DFT results

We ran r2SCAN+rVV10 on KTlZnCl6 (P312, No. 149) and found that its energy separation between the two highest valence bands is 0.00 eV. When TbDyCu2O2Se2 (P4mm) is calculated with r2SCAN, the energy separation between the two highest valence bands is 0.00 eV. We ran r2SCAN+rVV10 on BaSn2I6 (R-3m, No. 166) and found that its energy separation between the two highest valence bands is 0.17 eV. We ran r2SCAN+rVV10 on Sr3AsN (Imma, No. 74) and found that its energy separation between the two highest valence bands is 0.00 eV. We ran r2SCAN+rVV10 on PbFCl-type bismuthyl bromide and found that its energy separation between the two highest valence bands is 0.08 eV. When CaAgScTe3 (P21/m, No. 11) is calculated with r2SCAN+rVV10, the energy separation between the two highest valence bands is 0.14 eV. When Cu3In3SiSe8 (P-4) is calculated with r2SCAN+rVV10, the energy separation between the two highest valence bands is 0.00 eV. When Hf2ON2 (C2/m, No. 12) is calculated with r2SCAN, the energy separation between the two highest valence bands is 0.00 eV. When Cs2SrBr2Cl2 (I4/mmm, No. 139) is calculated with r2SCAN+rVV10, the energy separation between the two highest valence bands is 0.00 eV. We ran r2SCAN+rVV10 on ZnC8O4F4·4H2O (P-1, No. 2) and found that its energy separation between the two highest valence bands is 0.29 eV. When Rb2Ba6Sb5HO (I4/mcm, No. 140) is calculated with r2SCAN+rVV10, the energy separation between the two highest valence bands is 0.00 eV. When K2AgPSe4 (Fddd, No. 70) is calculated with r2SCAN+rVV10, the energy separation between the two highest valence bands is 0.08 eV. We ran r2SCAN+rVV10 on CuIn3Se5 (P1) and found that its energy separation between the two highest valence bands is 0.02 eV. We ran r2SCAN on AgScSeS (Cm) and found that its energy separation between the two highest valence bands is 0.37 eV. When ordered Mg2.5Zn0.5N2 (Pmmn, No. 59) is calculated with r2SCAN, the energy separation between the two highest valence bands is 0.00 eV. We ran r2SCAN on Sn3(PO4)F3 (R3, No. 146) and found that its energy separation between the two highest valence bands is 0.00 eV. We ran r2SCAN+rVV10 on CsNiPS4 (I4/mcm, No. 140) and found that its energy separation between the two highest valence bands is 0.10 eV. When Li3LuAs2 (P-3m1, No. 164) is calculated with r2SCAN, the energy separation between the two highest valence bands is 0.27 eV. When alfredopetrovite (Al2(SeO3)3·6H2O) is calculated with r2SCAN+rVV10, the energy separation between the two highest valence bands is 0.00 eV. When C14H16N2O6Zn (P-1) is calculated with r2SCAN+rVV10, the energy separation between the two highest valence bands is 0.17 eV. We ran r2SCAN+rVV10 on Ge(NH2)2F2 (C2/m) and found that its energy separation between the two highest valence bands is 0.95 eV. We ran r2SCAN+rVV10 on β-lead orthophosphate (R-3m, No. 166) and found that its energy separation between the two highest valence bands is 0.66 eV. We ran r2SCAN+rVV10 on NaScSn2F8 (P-1, No. 2) and found that its energy separation between the two highest valence bands is 0.41 eV. We ran r2SCAN+rVV10 on triclinic boracic acid (P-1, No. 2) and found that its energy separation between the two highest valence bands is 0.00 eV. We ran r2SCAN on Rb6Zn2O5 (C2/m, No. 12) and found that its energy separation between the two highest valence bands is 0.00 eV. We ran r2SCAN+rVV10 on CsCdAlCl6 (P312, No. 149) and found that its energy separation between the two highest valence bands is 0.00 eV. We ran r2SCAN on PbPd2Pa2S6 (P-1) and found that its energy separation between the two highest valence bands is 0.11 eV. We ran r2SCAN+rVV10 on Ge4Te3Se (P2/c) and found that its energy separation between the two highest valence bands is 0.56 eV. When Cs3VO(CO3)(O2)2 (Cm, No. 8) is calculated with r2SCAN, the energy separation between the two highest valence bands is 0.26 eV. We ran r2SCAN on MgAlF5 (C2/c, No. 15) and found that its energy separation between the two highest valence bands is 0.08 eV. When Ga3AsTeSe2 (Cm) is calculated with r2SCAN+rVV10, the energy separation between the two highest valence bands is 0.44 eV. When Ba3Ca2(PO4)3F (P63/m, No. 176) is calculated with r2SCAN, the energy separation between the two highest valence bands is 0.00 eV.